DFT results

Calculations on solid Os(C11H16)(acac)2 (C11H16 has SMILES CC1=CCC2CC1CC=C2C) (molecular crystal, space group C2/c, 4 formula units per primitive cell, hypothetical packing copied from the Ru analogue) with rev-vdW-DF2 (remark: this method missed its lab check on differences between like compounds; this functional's sublimation energies depend on the pseudopotentials) yield a static sublimation energy without vibrational contributions of 128.6 kJ/mol, a heat of sublimation at 298 K (approximated as static energy − 2RT) of 123.6 kJ/mol, a cohesive energy of the crystal relative to unrelaxed molecules of 134.3 kJ/mol and a monomer relaxation energy E(optimized) − E(crystal geometry) of -5.7 kJ/mol.
With rev-vdW-DF2, we obtain for solid Ta(hmds)(CH2tBu)2(C3H9NSi) (CH2tBu has SMILES CC(C)(C)[CH2-], C3H9NSi has SMILES C[Si](C)(C)[N-2]) (molecular crystal, space group P-1, 4 formula units per primitive cell) (remark: this method missed its lab check on differences between like compounds; this functional's sublimation energies depend on the pseudopotentials) a static sublimation energy without vibrational contributions of 133.4 kJ/mol, a heat of sublimation at 298 K (approximated as static energy − 2RT) of 128.4 kJ/mol, a cohesive energy of the crystal relative to unrelaxed molecules of 140.5 kJ/mol and a monomer relaxation energy E(optimized) − E(crystal geometry) of -7.1 kJ/mol.
With rev-vdW-DF2, we obtain for solid Zr(C15H39N4Si3)(Me) (C15H39N4Si3 has SMILES C[Si](C)(C)[N-]CCN(CC[N-][Si](C)(C)C)CC[N-][Si](C)(C)C) (molecular crystal, space group Pbca, 8 formula units per primitive cell) (remark: this method missed its lab check on differences between like compounds; this functional's sublimation energies depend on the pseudopotentials) a static sublimation energy without vibrational contributions of 123.9 kJ/mol, a heat of sublimation at 298 K (approximated as static energy − 2RT) of 118.9 kJ/mol, a cohesive energy of the crystal relative to unrelaxed molecules of 132.6 kJ/mol and a monomer relaxation energy E(optimized) − E(crystal geometry) of -8.7 kJ/mol.
With r2SCAN-D4//rev-vdW-DF2, we obtain for the sublimation 1/2 Yb2(C5H5)4(NH2)2(s) → YbC10H12N(g) (molecular crystal, space group I222) (remark: the same calculation in rev-vdW-DF2 missed its lab check on differences between like compounds) a static sublimation energy without vibrational contributions of 202.2 kJ/mol and an enthalpy of sublimation at 298 K of 193.9 kJ/mol.
With rev-vdW-DF2, we obtain for solid Zr(C5H9N2)4 (C5H9N2 has SMILES CC(=N)C=C(C)[NH-]) (molecular crystal, space group P21/c, 8 formula units per primitive cell) (remark: this method missed its lab check on differences between like compounds; this functional's sublimation energies depend on the pseudopotentials) a static sublimation energy without vibrational contributions of 168.2 kJ/mol, a heat of sublimation at 298 K (approximated as static energy − 2RT) of 163.3 kJ/mol, a cohesive energy of the crystal relative to unrelaxed molecules of 178.4 kJ/mol and a monomer relaxation energy E(optimized) − E(crystal geometry) of -10.2 kJ/mol.
Calculations on solid Zr(C12H28N2Si2)2 (C12H28N2Si2 has SMILES C[Si](C)(C)[N-]C1CCCCC1[N-][Si](C)(C)C) (molecular crystal, space group P31, 3 formula units per primitive cell) with r2SCAN+rVV10//rev-vdW-DF2 (remark: the same calculation in rev-vdW-DF2 missed its lab check on differences between like compounds) yield a static sublimation energy without vibrational contributions of 146.1 kJ/mol and a heat of sublimation at 298 K (approximated as static energy − 2RT) of 141.2 kJ/mol.
With rev-vdW-DF2, we obtain for solid C16H48SeSi8 (SMILES C[Si](C)(C)[Si]1([Si](C)(C)C)[Se][Si]([Si](C)(C)C)([Si](C)(C)C)[Si](C)(C)[Si]1(C)C) (molecular crystal, space group P2/c, 2 formula units per primitive cell) (remark: this method missed its lab check on differences between like compounds; this functional's sublimation energies depend on the pseudopotentials) a static sublimation energy without vibrational contributions of 142.8 kJ/mol, a heat of sublimation at 298 K (approximated as static energy − 2RT) of 137.8 kJ/mol, a cohesive energy of the crystal relative to unrelaxed molecules of 148.9 kJ/mol and a monomer relaxation energy E(optimized) − E(crystal geometry) of -6.1 kJ/mol.
With PBE0-D4//rev-vdW-DF2, we obtain for the sublimation Li2(C11H25N2Si)2(s) → Li2(C11H25N2Si)2(g) (C11H25N2Si has SMILES CC(C)[N-][Si](C)(C)CN1CCCCC1) (molecular crystal, space group C2/c, 2 formula units per primitive cell) (remark: the same calculation in rev-vdW-DF2 missed its lab check on differences between like compounds) a static sublimation energy without vibrational contributions of 126.7 kJ/mol, a heat of sublimation at 298 K (approximated as static energy − 2RT) of 121.7 kJ/mol and a D4 dispersion contribution to the static sublimation energy of 153.2 kJ/mol.
Calculations on the sublimation Na4(C8H6F6NO)4(s) → Na4(C8H6F6NO)4(g) (C8H6F6NO has SMILES C=CCN=C(C=C([O-])C(F)(F)F)C(F)(F)F) (molecular crystal, space group P21/c, 4 formula units per primitive cell, an ordered model of a disordered crystal) with rev-vdW-DF2 (remark: this method missed its lab check on differences between like compounds; this functional's sublimation energies depend on the pseudopotentials) yield a static sublimation energy without vibrational contributions of 174.0 kJ/mol, a heat of sublimation at 298 K (approximated as static energy − 2RT) of 169.1 kJ/mol, a cohesive energy of the crystal relative to unrelaxed molecules of 201.6 kJ/mol and a monomer relaxation energy E(optimized) − E(crystal geometry) of -27.5 kJ/mol.
Calculations on the sublimation K4(OSiMe3)4(s) → K4(OSiMe3)4(g) (molecular crystal, space group F-43c, 2 formula units per primitive cell) with r2SCAN-D4//rev-vdW-DF2 (remark: the same calculation in rev-vdW-DF2 missed its lab check on differences between like compounds) yield a static sublimation energy without vibrational contributions of 177.3 kJ/mol, an enthalpy of sublimation at 298 K of 170.2 kJ/mol and a D4 dispersion contribution to the static sublimation energy of 91.8 kJ/mol.